Within PBEsol, the band of the Al-O stretch of OH bonded to two Al (3 modes per cell) at the reacting site after the step O-H* + HfCl4 → O-HfCl3* + HCl on (0001)-oriented α-Al₂O₃ with a hydroxylated surface (15.3 bridging OH sites/nm²) (1.4 nm² cell) (remark: not checked against measurements; the product may have lower forms; less sure, as it couples to atoms that were held) is found to have an absolute IR intensity A per cell (E-field perpendicular to the surface) of 7.6 km/mol.